Simulation summary

| compound | symmetry | functional | calculated band gap by HISS [eV] | calculated excess of the least direct gap over the band gap by HISS [eV] |
|---|---|---|---|---|
| Cu3S6Sc2Y | P2/m, no. 10 | HISS | 2.27 | 0.42 |
| LaCuSe2 | P3m1 | HISS | 2.47 | 0.43 |
| LiLu2CH3 | P6_3/mmc, no. 194 | HISS | 0.32 | 1.36 |
| P4Sn3 | P-43m, no. 215 | HISS | 1.66 | 0.05 |
| BeO3Si | R-3c, no. 167 | HISS | 9.50 | 0.00 |